## HBr_ads on molybdenum (321)
detailed balance with unit sticking on optB88-vdW//rev-vdW-DF2 results
remark: the same calculation in rev-vdW-DF2 missed its lab check on binding energies
log10 of the desorption rate constant in s⁻¹ (200 °C): 8.8
log10 of the desorption rate constant in s⁻¹ (300 °C): 9.8
log10 of the desorption rate constant in s⁻¹ (400 °C): 10.5

## CFCOH_ads on ruthenium (0001)
detailed balance with unit sticking on r²SCAN+rVV10//rev-vdW-DF2 results
remark: the same calculation in rev-vdW-DF2 missed its lab check on binding energies
log10 of the desorption rate constant in s⁻¹ (200 °C): -32.2
log10 of the desorption rate constant in s⁻¹ (300 °C): -23.4
log10 of the desorption rate constant in s⁻¹ (400 °C): -17.3